1. BaPd3Si2 [P6/mmm]: r2SCAN mean Bader effective charge QB of Ba 1.26 e, mean Bader effective charge QB of Pd -0.67 e, mean Bader effective charge QB of Si 0.38 e
2. Sc5HfAl2 [Pbam]: r2SCAN mean Bader effective charge QB of Sc 1.01 e, mean Bader effective charge QB of Hf -0.95 e, mean Bader effective charge QB of Al -2.04 e
3. zinc blende InN: r2SCAN mean Bader effective charge QB of In 1.53 e, mean Bader effective charge QB of N -1.53 e
4. Ca₂Pt₄SnGe₃ [P-4m2]: r2SCAN mean Bader effective charge QB of Ca 1.46 e, mean Bader effective charge QB of Pt -1.12 e, mean Bader effective charge QB of Sn 0.66 e, mean Bader effective charge QB of Ge 0.30 e
5. Ti5Pt4Au [P4/mmm]: r2SCAN mean Bader effective charge QB of Ti 1.39 e, mean Bader effective charge QB of Pt -1.43 e, mean Bader effective charge QB of Au -1.23 e
6. Ba₃B₂N₄ [P2₁2₁2₁]: r2SCAN mean Bader effective charge QB of Ba 1.50 e, mean Bader effective charge QB of B 2.05 e, mean Bader effective charge QB of N -2.15 e
7. YbAtF [P4/nmm]: r²SCAN+rVV10 mean Bader effective charge QB of Yb 1.58 e, mean Bader effective charge QB of At -0.72 e, mean Bader effective charge QB of F -0.87 e
8. Mg₃CuZn₂ [Cmmm]: r2SCAN mean Bader effective charge QB of Mg 1.55 e, mean Bader effective charge QB of Cu -1.72 e, mean Bader effective charge QB of Zn -1.46 e